Calculated properties

Within DFT-r2SCAN, La$_2$Zn$_4$GaSi$_3$ (P-4m2, tetragonal) is found to have a modulus of elasticity in shear of 49.7 GPa, an elastic modulus (E) of 125 GPa, a Poisson's ratio of 0.26, a volumetric mass density of 6.10 g cm⁻³, a bulk modulus −V(∂P/∂V) of 85.3 GPa and a universal elastic anisotropy index of 0.34. Sc2RhZn (Pmma) was studied in DFT-r2SCAN, where its modulus of elasticity in shear equals 49.0 GPa, its elastic modulus (E) equals 128 GPa, its Poisson's ratio equals 0.30, its volumetric mass density equals 6.14 g cm⁻³, its bulk modulus −V(∂P/∂V) equals 108 GPa and its universal elastic anisotropy index equals 0.46. RhIr(BO$_3$)$_2$ (R-3, rhombohedral) was studied in DFT-r2SCAN, where its modulus of elasticity in shear equals 114 GPa, its elastic modulus (E) equals 294 GPa, its Poisson's ratio equals 0.29, its volumetric mass density equals 7.52 g cm⁻³, its bulk modulus −V(∂P/∂V) equals 223 GPa and its universal elastic anisotropy index equals 1.3. CuMoC2O4NH5 (P-1) was studied in DFT-r2SCAN, where its modulus of elasticity in shear equals 13.8 GPa, its elastic modulus (E) equals 36.0 GPa, its Poisson's ratio equals 0.31, its volumetric mass density equals 2.90 g cm⁻³, its bulk modulus −V(∂P/∂V) equals 23.1 GPa and its universal elastic anisotropy index equals 3.7. Within r²SCAN+rVV10, LiBa$_2$AlS$_4$ (P2$_1$/m, monoclinic) is found to have a modulus of elasticity in shear of 24.6 GPa, an elastic modulus (E) of 63.1 GPa, a Poisson's ratio of 0.28, a volumetric mass density of 3.69 g cm⁻³, a bulk modulus −V(∂P/∂V) of 47.6 GPa and a universal elastic anisotropy index of 1.0. FePd$_7$ (Fm-3m, cubic) was studied in DFT-r2SCAN, where its modulus of elasticity in shear equals 61.8 GPa, its elastic modulus (E) equals 167 GPa, its Poisson's ratio equals 0.35, its volumetric mass density equals 11.3 g cm⁻³, its bulk modulus −V(∂P/∂V) equals 187 GPa and its universal elastic anisotropy index equals 0.72. Within DFT-r2SCAN, RbSnIO$_6$ (P6$_3$22, hexagonal) is found to have a modulus of elasticity in shear of 24.7 GPa, an elastic modulus (E) of 64.2 GPa, a Poisson's ratio of 0.30, a volumetric mass density of 4.60 g cm⁻³, a bulk modulus −V(∂P/∂V) of 39.9 GPa and a universal elastic anisotropy index of 2.5. Within r²SCAN+rVV10, BiPt$_2$Te$_3$ (P-3m1, trigonal) is found to have a modulus of elasticity in shear of 31.3 GPa, an elastic modulus (E) of 80.4 GPa, a Poisson's ratio of 0.28, a volumetric mass density of 10.7 g cm⁻³, a bulk modulus −V(∂P/∂V) of 57.8 GPa and a universal elastic anisotropy index of 0.97. Within r²SCAN+U, RhTiF6 (P-1, triclinic) is found to have a modulus of elasticity in shear of 21.7 GPa, an elastic modulus (E) of 50.4 GPa, a Poisson's ratio of 0.16, a volumetric mass density of 4.16 g cm⁻³, a bulk modulus −V(∂P/∂V) of 21.9 GPa and a universal elastic anisotropy index of 6.0. Within DFT-r2SCAN, TiTaMoIr (F-43m) is found to have a modulus of elasticity in shear of 123 GPa, an elastic modulus (E) of 317 GPa, a Poisson's ratio of 0.29, a volumetric mass density of 13.7 g cm⁻³, a bulk modulus −V(∂P/∂V) of 250 GPa and a universal elastic anisotropy index of 0.31. Y$_7$Cu$_2$Te$_2$ (Imm2, orthorhombic) was studied in DFT-r2SCAN, where its modulus of elasticity in shear equals 32.2 GPa, its elastic modulus (E) equals 81.9 GPa, its Poisson's ratio equals 0.27, its volumetric mass density equals 5.56 g cm⁻³, its bulk modulus −V(∂P/∂V) equals 59.9 GPa and its universal elastic anisotropy index equals 0.15. Within r²SCAN+rVV10, RbScSnBr6 (P312) is found to have a modulus of elasticity in shear of 3.7 GPa, an elastic modulus (E) of 10.1 GPa, a Poisson's ratio of 0.38, a volumetric mass density of 3.68 g cm⁻³, a bulk modulus −V(∂P/∂V) of 11.3 GPa and a universal elastic anisotropy index of 6.8. Y4As3Se (I4/mmm) was studied in DFT-r2SCAN, where its modulus of elasticity in shear equals 57.7 GPa, its elastic modulus (E) equals 141 GPa, its Poisson's ratio equals 0.22, its volumetric mass density equals 5.60 g cm⁻³, its bulk modulus −V(∂P/∂V) equals 83.3 GPa and its universal elastic anisotropy index equals 0.56. AuInTe2 (P-4m2) was studied in r²SCAN+rVV10, where its modulus of elasticity in shear equals 14.4 GPa, its elastic modulus (E) equals 39.4 GPa, its Poisson's ratio equals 0.37, its volumetric mass density equals 7.18 g cm⁻³, its bulk modulus −V(∂P/∂V) equals 50.3 GPa and its universal elastic anisotropy index equals 0.97. Within DFT-r2SCAN, CuInGa$_2$ (Cmcm, orthorhombic) is found to have a modulus of elasticity in shear of 12.0 GPa, an elastic modulus (E) of 34.1 GPa, a Poisson's ratio of 0.42, a volumetric mass density of 7.52 g cm⁻³, a bulk modulus −V(∂P/∂V) of 73.1 GPa and a universal elastic anisotropy index of 3.2. Within DFT-r2SCAN, HfRuRhZn (Pmmm) is found to have a modulus of elasticity in shear of 84.5 GPa, an elastic modulus (E) of 222 GPa, a Poisson's ratio of 0.32, a volumetric mass density of 12.4 g cm⁻³, a bulk modulus −V(∂P/∂V) of 201 GPa and a universal elastic anisotropy index of 0.30. Within DFT-r2SCAN, Co2TaAl (Fm-3m) is found to have a modulus of elasticity in shear of 121 GPa, an elastic modulus (E) of 305 GPa, a Poisson's ratio of 0.26, a volumetric mass density of 10.4 g cm⁻³, a bulk modulus −V(∂P/∂V) of 215 GPa and a universal elastic anisotropy index of 0.31. Ti$_5$As$_2$S (Pbam, orthorhombic) was studied in DFT-r2SCAN, where its modulus of elasticity in shear equals 69.8 GPa, its elastic modulus (E) equals 181 GPa, its Poisson's ratio equals 0.29, its volumetric mass density equals 5.61 g cm⁻³, its bulk modulus −V(∂P/∂V) equals 145 GPa and its universal elastic anisotropy index equals 0.91. Within DFT-r2SCAN, Co$_7$Ni$_2$ (P-31m, trigonal) is found to have a modulus of elasticity in shear of 99.1 GPa, an elastic modulus (E) of 258 GPa, a Poisson's ratio of 0.30, a volumetric mass density of 9.15 g cm⁻³, a bulk modulus −V(∂P/∂V) of 217 GPa and a universal elastic anisotropy index of 1.5. Nd2Ti4O11 (C2/c) was studied in DFT-r2SCAN, where its modulus of elasticity in shear equals 68.8 GPa, its elastic modulus (E) equals 179 GPa, its Poisson's ratio equals 0.30, its volumetric mass density equals 5.22 g cm⁻³, its bulk modulus −V(∂P/∂V) equals 148 GPa and its universal elastic anisotropy index equals 0.46. Experiment gives NaSrBO3 (P21/c) a density of 3.824 g/cm³ (X-ray density, powder X-ray diffraction). Within DFT-r2SCAN, sodium strontium orthoborate (P2$_1$/c, monoclinic) is found to have a modulus of elasticity in shear of 40.3 GPa, an elastic modulus (E) of 104 GPa, a Poisson's ratio of 0.29, a volumetric mass density of 3.86 g cm⁻³, a bulk modulus −V(∂P/∂V) of 78.8 GPa and a universal elastic anisotropy index of 1.0. Within DFT-r2SCAN, BaPtZn$_3$ (Pm-3m, cubic) is found to have a modulus of elasticity in shear of 29.0 GPa, an elastic modulus (E) of 76.7 GPa, a Poisson's ratio of 0.32, a volumetric mass density of 7.52 g cm⁻³, a bulk modulus −V(∂P/∂V) of 71.4 GPa and a universal elastic anisotropy index of 8.7. In experiments on MnAl (τ (L1_0), P4/mmm), the density is 5.2 g/cm³. Within DFT-r2SCAN, manganese aluminum (Pmma, orthorhombic) is found to have a modulus of elasticity in shear of 82.0 GPa, an elastic modulus (E) of 190 GPa, a Poisson's ratio of 0.16, a volumetric mass density of 4.87 g cm⁻³, a bulk modulus −V(∂P/∂V) of 92.5 GPa and a universal elastic anisotropy index of 0.33. Within r²SCAN+rVV10, YScC (C2/m) is found to have a modulus of elasticity in shear of 39.5 GPa, an elastic modulus (E) of 101 GPa, a Poisson's ratio of 0.27, a volumetric mass density of 3.99 g cm⁻³, a bulk modulus −V(∂P/∂V) of 71.0 GPa and a universal elastic anisotropy index of 2.3.